First-principles data

Calculations on the (001) surface of cadmium diarsenide (P4$_{1}$2$_{1}$2, #92) (10.3 Å thick) with LDA (remark: doubtful: it includes the strain energy of another functional's geometry) yield a γ$_{surf}$ of 0.40 J/m2.
Calculations on the (11-20) surface of UV$_{2}$O$_{6}$ (P-31m, #162) (4.9 Å thick) with r²SCAN yield a net spin moment of 0.22 μ_B/atom.
Calculations on the (100) surface of Sr$_{2}$CdAs$_{2}$ (Cmc2$_{1}$, #36) (8.8 Å thick) with GGA-PBEsol yield a valence band maximum below the vacuum level of 3.76 eV.
Calculations on HfZrS2Se2 (P21/m) with HSE06+D3 yield a theoretical largest gap near E$_{F}$ of 1.361 eV and a theoretical energy gap between occupied and unoccupied states of 1.361 eV.
With r²SCAN, we obtain for an Al substitutional on Ge (Al$_{Ge}$) (next to 1 S) in Ge$_{2}$STe (Pmc2$_{1}$, #26) (1 of 16 replaced) (remark: doubtful) a net magnetic moment of the simulation cell (spin only) of 0.111 Bohr magnetons and a max. atomic spin moment m$_{s}$ of 0.018 Bohr magnetons.
Calculations on the (110) surface of Ni$_{3}$Bi$_{2}$Te$_{2}$ (C2/m, #12) (11.3 Å thick) with r²SCAN yield a work function Φ of 4.44 eV.
With HSE, we obtain for the (100) surface of Y$_{3}$Sn$_{7}$ (Cmmm, #65) (4.4 Å thick) (remark: doubtful) a density of states within about 0.2 eV of the Fermi energy of 0.286 states/eV per atom.
With r2SCAN-L, we obtain for a P substitutional on N (P$_{N}$) (site 2 of 2) in Nb$_{7}$C$_{3}$N$_{4}$ (P-6m2, #187) (8.33% P doping) a density of states within about 0.4 eV of the Fermi energy of 0.494 states/eV per atom.